Calculated properties

With DFT-r2SCAN, we obtain for an O atom (bonded to 2 In and 2 Zn; 2.85 Å from the defect) at an O vacancy (charge +2; the missing O was bonded to 1 In and 3 Zn; nearest metals In at 2.1 Å, Zn at 2.3 Å, Zn at 2.7 Å, Zn at 3.1 Å and Zn at 3.2 Å) in amorphous In-Zn oxide (In:Zn = 1:3) (remark: not checked against measurements; a learned potential made the glass; without the cell's charged background, about 0.2 eV higher per unit of positive charge; with the core hole its sign may differ) an initial-state ΔBE(O 1s) vs. the O mean in the defect-free film of 0.14 eV and an initial-state contribution to the O 1s binding energy shift, referenced to the same atom with no defect present of 0.26 eV.